Within GGA-PBEsol, CdSnTeSe (#123) (at 2 GPa) is found to have a DOS within ~0.2 eV of E_F of 0.181 states/eV per atom and a ⟨v_F⟩ of 7.779 10⁵ m/s. Within r²SCAN, CsRbBi2O5 (cesium rubidium bismuth oxide) (#1) is found to have a calculated electronic band gap of 1.59 eV. Y2Mg3Si2 (yttrium magnesium silicide) (#12) was studied in GGA-PBEsol (remark: without LO-TO splitting), where its ω_max(Γ) equals 389 cm^-1. the Ti-Ag-Al compound TiAgAl3 (#156) was studied in EAM (force field), where its stiffness matrix element C11 equals 55.99 GPa, its stiffness matrix element C12 equals 80.35 GPa, its stiffness matrix element C13 equals 49.82 GPa, its stiffness matrix element C33 equals 117.5 GPa and its stiffness matrix element C44 equals -10.35 GPa. Within GGA-PBEsol, the Ni-Ag-Pd-Al compound NiAgPd2Al2 (#156) is found to have a ΔH_f of -0.56 eV atom⁻¹. VTi3Si2N2 (#164) was studied in PET-OMat-S (machine-learned potential), where its ΔH_f equals -1.14 eV atom⁻¹. Within r²SCAN, Pd3CoGeSi3 (#6) is found to have a DOS within ~0.2 eV of E_F of 0.260 states/eV per atom. C28H14Cl2N4 (#2) ((001) in-plane biaxial strain of +0.75%) was studied in rev-vdW-DF2 (remark: doubtful: the gap is so narrow that the bands may be crossed or inverted), where its calculated minimum direct band gap equals 0.111 eV.